Simulation summary

Within r2SCAN+U, TiW3O8 (space group Pm) is found to have a bulk modulus B0 of 226 GPa.

Within r2SCAN+rVV10, for the best-conducting or the mean polarisation, ZnIn22SnO32 (space group P-42m) (wavelength: 555, thickness: 200) (remark: above a zero of ε1 at 1.55 eV that is too damped to count) is found to have a lowest plasmon energy ħω_p (highest-conductivity or averaged polarization) of 16.65 eV.

Within r2SCAN with independent particles and G0W0's gap, Mg2BeP2 (space group P63/mmc) is found to have a polarization-dependent absorption edge shift of 0.25 eV, a high-frequency dielectric constant ε∞ in the independent-particle approximation of 6.46, a maximum theoretical power conversion efficiency (PCE) of a solar absorber layer 500 nm thick of 1.3 % and an optical absorption coefficient α at 589 nm of 0.00 per μm.

Within r2SCAN, PdAgAu (space group I41/amd) is found to have a formation energy from the elements of -0.12 eV per atom.

ZnB2O4 (space group I-4) (temperature: 300) was studied in HSE06, where its lattice thermal conductivity (LTC) along the highest-LTC direction, HSE06-BTE, 300 K equals 29.41 W m-1 K-1, its directionally averaged lattice thermal conductivity κL of the isotopically pure crystal at 300 K from the HSE06 phonon BTE equals 30.32 W m-1 K-1, its HSE06-BTE ratio of four-phonon to total scattering for heat-conducting modes at T = 300 K equals 4.8 %, its phonon MFP at 50% of cumulative κL at 300 K from the HSE06 Boltzmann transport equation equals 234.4 nm, its 300 K lattice thermal conductivity (LTC) along a from the Peierls–Boltzmann equation using HSE06 equals 28.81 W m-1 K-1 and its lattice contribution to the thermal conductivity along b at 300 K (Boltzmann transport, HSE06 hybrid functional) equals 28.81 W m-1 K-1.

Within r2SCAN with spin-orbit coupling, MgGa2As2S4 (space group R-3m) is found to have a r²SCAN bandgap Eg with SOC of 1.28 eV.

TeSe2 (space group R-3m) was studied in r2SCAN+rVV10, where its calculated direct gap Eg^dir equals 0.24 eV.

YScH (space group P63/mmc) was studied in r2SCAN, where its modulus of rigidity (G) equals 35 GPa and its modulus of elasticity in tension equals 86 GPa.

The (10-10) surface of Ba2PtIn2As3 (space group P-6m2) was studied in r2SCAN+rVV10, where its γ_surf equals 0.86 J/m2.

Ag2RhIrO4 (space group P-31m) (temperature: 300, grain: 50) was studied in Boltzmann equation in PET-MAD, on a structure that the potential relaxed and DFT didn't, where its average lattice thermal conductivity at 300 K for a grain size of 50 nm (BTE, machine-learning potential) equals 10.43 W m-1 K-1.

lead perrhenate (PbRe2O8) (space group P-3m1) was studied in HSE06, where its HSE06 hole complexity factor equals 1.9, its mh* in the lightest direction (HSE06) equals 1.97 mₑ, its HSE06 hole effective mass along the heaviest direction equals 5.36 mₑ, its minimum vertical separation between the two highest valence bands near the VBM (HSE06) equals 0.32 eV, its assured hole Fermi surface complexity factor (HSE06) equals 1.9 and its assured DOS mass md* for holes from HSE06 equals 3.88 mₑ.

La2Ti4O11 (space group R-3c) was studied in r2SCAN, where its formation energy from the elements equals -3.47 eV per atom.

CdTe2 (space group Pa-3) (temperature: 300) was studied in Boltzmann equation in r2SCAN, where its orientation-averaged phonon thermal conductivity at 300 K from r²SCAN Boltzmann transport calculations equals 0.71 W m-1 K-1, its 300 K lattice thermal conductivity (LTC) in the lowest-κ direction from r2SCAN Boltzmann transport calculations equals 0.71 W m-1 K-1, its lattice thermal conductivity anisotropy ratio κ_max/κ_min at 300 K (BTE, r2SCAN) equals 1.00 and its mode-averaged phonon linewidth normalized by frequency at 300 K with the r2SCAN meta-GGA equals 7.7 %.

Sc2TiCN2 (space group I4/mmm) was studied in r2SCAN, where its volume per atom equals 11.0 A^3/atom.

Within r2SCAN+U, CuScO3 (space group Pnma) is found to have a total magnetic moment per atom of 0.00 μB/atom.

ordered Ga0.5Al0.5P (space group I-42d) was studied in Slack's formula on r2SCAN's elastic constants, where its lattice thermal conductivity estimated with the Slack equation at 300 K equals 15.7 W m-1 K-1.